DFT results

[LAK ΔSCF on r2SCAN geometries] amorphous Al2O3 between TiN(001) electrodes with 5.2 more O per nm², Al atom (bonded to 5 O at 1.78 to 2.09 Å; 2.1 Å from the defect's centre; 3.8 Å into the amorphous Al2O3 from the electrode's outer plane) at interstitial H (2.5 Å into the amorphous Al2O3 from the electrode's outer plane) in a stack (remark: atoms' shifts narrowly missed their lab check; one small model of the interface; the stack has a lower, rebuilt form; the oxide's binding energies are probably too high): binding energy of the aluminum 2p core level from the Fermi energy, calibrated using one experimental line = 74.75 eV
[r2SCAN ΔSCF] TiN(001)/monoclinic HfO₂(010)/TiN(001) capacitor with excess oxygen (7.5 atoms/nm²), added Al atom (bonded to 5 O at 1.82 to 1.87 Å; 3.4 Å into the monoclinic HfO2(010) from the electrode's outer plane) at Al on Hf's site (3.4 Å into the monoclinic HfO2(010) from the electrode's outer plane) in a stack (remark: atoms' shifts narrowly missed their lab check; one small model of the interface; the oxide's binding energies are probably too high): binding energy of the aluminum 2p core level from the Fermi energy, calibrated using one experimental line = 74.32 eV
[PBEsol ΔSCF on r2SCAN geometries] amorphous Al2O3 between Pt(111) electrodes, mean line of the regular Al atoms 3 to 5.5 Å from the metal in the amorphous Al2O3 in a stack (remark: one small model of the interface; the oxide's binding energies are probably too high): binding energy of the aluminum 2p core level from the Fermi energy, calibrated using one experimental line = 73.95 eV
[r2SCAN ΔSCF] W(110)/amorphous Al₂O₃/W(110) with an excess of 6.2 O atoms nm⁻², Al atom (bonded to 4 O at 1.75 to 1.78 Å; 3.0 Å into the amorphous Al2O3 from the electrode's outer plane) in a stack (remark: atoms' shifts narrowly missed their lab check; one small model of the interface; the stack has a lower, rebuilt form; the oxide's binding energies are probably too high): binding energy of the aluminum 2p core level from the Fermi energy, calibrated using one experimental line = 75.43 eV
[r2SCAN ΔSCF] amorphous Al2O3 between TaN(001) electrodes with 4.8 more O per nm², Al atom (bonded to 4 O at 1.74 to 1.82 Å; 3.0 Å into the amorphous Al2O3 from the electrode's outer plane) in a stack (remark: atoms' shifts narrowly missed their lab check; one small model of the interface; the stack has a lower, rebuilt form; the oxide's binding energies are probably too high): binding energy of the aluminum 2p core level from the Fermi energy, calibrated using one experimental line = 75.57 eV
[r2SCAN ΔSCF] amorphous Al₂O₃ MIM capacitor with Ru(0001) electrodes, Al atom (bonded to 5 O at 1.77 to 1.98 Å; 3.7 Å into the amorphous Al2O3 from the electrode's outer plane) in a stack (remark: atoms' shifts narrowly missed their lab check; one small model of the interface; the stack has a lower, rebuilt form; the oxide's binding energies are probably too high): binding energy of the aluminum 2p core level from the Fermi energy, calibrated using one experimental line = 74.68 eV
[r2SCAN ΔSCF] amorphous HfO2 between Ti3AlC(001) electrodes, Al atom (bonded to 1 O at 1.83 Å and 6 Ti at 2.71 to 3.16 Å; in the electrode's outer plane) in a stack (remark: atoms' shifts narrowly missed their lab check; one small model of the interface; the stack's own moments are left out): binding energy of the aluminum 2p core level from the Fermi energy, calibrated using one experimental line = 72.67 eV
[r2SCAN ΔSCF] TiN(001)/monoclinic ZrO₂(010)/TiN(001) capacitor with excess oxygen (5.5 atoms/nm²), added Al atom (bonded to 6 O at 1.82 to 2.08 Å; 2.0 Å into the monoclinic ZrO2(010) from the electrode's outer plane) at Al on N's site (2.0 Å into the monoclinic ZrO2(010) from the electrode's outer plane) in a stack (remark: atoms' shifts narrowly missed their lab check; one small model of the interface; includes a wider rearrangement of the stack; atoms move off their sites; the oxide's binding energies are probably too high): binding energy of the aluminum 2p core level from the Fermi energy, calibrated using one experimental line = 74.80 eV
[HSE06 ΔSCF] In₂O₃(001) (bixbyite, Ia-3) with an amorphous Al₂O₃ overlayer, mean line of the regular Al atoms inside the amorphous Al2O3 in a stack (remark: one small model of the interface): core-level Al 2p binding energy (from the valence band maximum of bixbyite In2O3, calibrated to one measured line) = 71.86 eV